formula & symmetry & system & functional & remark & result \\
\hline
AuAl2 & Fm-3m & C trapped at a vacancy of Al, C next to 4 Al and 1 Au, host Au displaced off the lattice sites & DFT (r2SCAN) & not checked against measurements & Eb of interstitial C to the vacancy (no ZPE, Eb > 0 for attraction) 1.33 eV; E_bind(C_i–vacancy) incl. ZPE (attraction positive) 1.35 eV \\
TiAl (titanium aluminide) & P4/mmm, #123 & C bound to the Ti vacancy, carbon with 2 Al and 3 Ti in its coordination shell & PBEsol on rescaled r2SCAN geometries & not checked against measurements; run without spin, though r2SCAN would give the crystal moments; a site further from the vacancy may bind it more & Eb of interstitial C to the vacancy (no ZPE, Eb > 0 for attraction) -0.48 eV; trapping energy of interstitial carbon at the vacancy (positive if trapping is favourable, including r2SCAN zero-point energy) -0.47 eV \\
Rh (rhodium) & Fm-3m, #225 & vacancy-trapped carbon, C adjacent to 5 Rh & DFT (r2SCAN) & not checked against measurements & Eb of interstitial C to the vacancy (no ZPE, Eb > 0 for attraction) 0.51 eV; E_bind(C_i–vacancy) incl. ZPE (attraction positive) 0.52 eV \\